DFT results

[PBEsol] Ba2Au3CuAs4 (space group C222, orthorhombic), Ag_Au (5-fold site), 1 in 9: substitution energy = 0.34 eV
[r²SCAN+SOC] Pd8Cu2In(100) surface (space group C2/m, monoclinic), 19.8 Å film: work function = 4.79 eV
[r²SCAN+D3(BJ)] In2Ga4Te3S3 (space group Cm), sheet, 1 layer (remark: doubtful): ionization potential = 5.77 eV
[r²SCAN] Cr3Pd7(110) surface (space group C2/m, monoclinic), 14.9 Å film (remark: not the ground state): work function = 4.62 eV
[LDA] CsRbO (space group R3m) (remark: doubtful): mean electronic relative permittivity = 4.644, long-wavelength refractive index (mean over directions) = 2.155
[LDA] HgZnSSe (space group Cm, monoclinic), Te_S (next to 1 Hg and 3 Zn), 1 in 9 (remark: doubtful: it includes the strain energy of another functional's geometry): substitution energy = 0.50 eV
[r²SCAN] La3Cu4P4O2 (space group I4/mmm, tetragonal) (remark: doubtful): density of states within about 0.4 eV of the Fermi level = 0.240 states/eV per atom
[HSE06] TiMo2W3PtAl (space group P1, triclinic): transverse speed of sound in a polycrystal = 2.965 km/s, elastic Debye temperature = 396.6 K
[PET-OMAD-S (machine-learned potential)] Mg6Pt5Ag (space group P2/m), (001) surface, 13.7 Å film: surface energy = 1.24 J/m²
[r²SCAN] Ba2In2Bi2P (space group C2/m), (010) surface, 8.6 Å film: theoretical band gap = 0.00 eV
[HSE06] Cu8P(100) surface (space group I4/mmm, tetragonal), 11.3 Å film: work function = 4.21 eV
[HSE06] Ba3Mg6Pt3AgAu2 (space group Fmm2, orthorhombic): density of states within about 0.4 eV of the Fermi level = 0.368 states/eV per atom, energy of mixing from BaMg2PtAu and BaMg2PtAg in the I4mm structure = 0.111 meV/atom
[MACE-MPA-0 (machine-learned potential)] Pb4S2SeTe (space group R-3m): lowest optical phonon at the zone centre (negative if imaginary) = 29.26 cm⁻¹
[PBEsol] Pd5Se4 (space group P21/c): density of states within about 0.4 eV of the Fermi level = 0.433 states/eV per atom
[r²SCAN] TaNb14Mo (space group P4/mmm, tetragonal): lattice constant a = 6.583 Å, lattice constant c = 6.578 Å
[HSE06] BeP2 (beryllium diphosphide) (space group C2/c, monoclinic), Ir_P (site 1 of 5), 1 in 16: theoretical widest gap near the Fermi level = 1.365 eV, theoretical gap between filled and empty levels = 1.365 eV
[r²SCAN] fluorite-type PtSn2 (space group Fm-3m), Co substituting for Pt, 1 in 8 (remark: doubtful): density of states within about 0.4 eV of the Fermi level = 0.296 states/eV per atom
[PBEsol] HPbOI, isolated sheet: ionization potential = 5.70 eV
[SevenNet-0 (machine-learned potential)] In5Ga2As7 (space group P1, triclinic), Te_As (site 7 of 7), 1 in 14: substitution energy = 0.07 eV
[MACE-MPA-0 (machine-learned potential)] TaMo2Si6 (space group C2/m): bulk modulus = 235 GPa
[PBEsol] Rb5NaO2Te (space group P4/mmm, tetragonal), As_Te, 1 in 4: theoretical gap between filled and empty levels = 0.000 eV
[mTASK] AuSnSbTe3(010) surface (space group P2_1/m, monoclinic), 4.3 Å film: electron affinity = 3.41 eV
[HSE06] ThSi2 (space group P6/mmm): theoretical band gap = 0.00 eV [lab value: band gap 0 eV (β, a metal, no gap)]
[TM] CaPd3Si2 (space group Imm2), Hf substituting for Ca (site 2 of 2), 1 in 6 (remark: doubtful: it includes the strain energy of another functional's geometry): substitution energy = 1.39 eV